First-principles data

Compound & Case & Method & Remark & min(apc, bpc, cpc) [Å] & Intermediate pseudocubic lattice constant [Å] & Long-axis lattice parameter of the pseudocubic cell [Å] \\
\hline
monoclinic (P21/c) Hf0.5Zr0.5O2 with uncompensated vacancies on 1.56% of the O sites & clamped to the polar phase's (111) plane at +2% biaxial strain, in its own lowest orientation, one quasi-random Hf16Zr16O63 cell & GGA-PBEsol & not checked against measurements & 4.940 & 5.095 & 5.319 \\
antipolar orthorhombic (Pbca) HfO2 with Ba on 3.12% of the cation sites and compensating vacancies on 1.56% of the O sites & clamped to the polar phase's (001) plane at +1% biaxial strain, in its own lowest orientation, one quasi-random Hf31BaO63 cell & r²SCAN & not checked against measurements & 4.989 & 5.083 & 5.322 \\